First-principles data

According to r2SCAN, an In atom (bonded to 4 O and 1 H; to 6 O without the defect; 1.84 Å from the defect) at interstitial H (charge -1; as H on metal; nearest metals Zn at 1.7 Å, In at 1.8 Å, Zn at 2.6 Å, Zn at 3.1 Å and Ga at 3.2 Å) in In-Ga-Zn oxide (amorphous, 5:1:3 metal atomic ratio) (remark: such values missed their lab check, which had only other elements; a learned potential made the glass; usually not the lowest form at this charge) has a C_Q(¹¹⁵In) of 108 MHz and a quadrupolar asymmetry parameter ηQ of 0.32.